Computed values

PBEsol predicts that cubic BiInZr₆ (Pm3̄) has a lowest ω_opt(Γ) (< 0 if imaginary) of 75.75 cm^-1.
PBEsol gives TiCoC2 (P4/nmm) an optical reflectance for 589 nm light of 55.89 %, a n(589 nm) of 3.974, an extinction coefficient κ (λ = 589 nm) of 3.361, a n(193 nm) of 1.843 and an extinction coefficient κ (λ = 193 nm) of 2.221.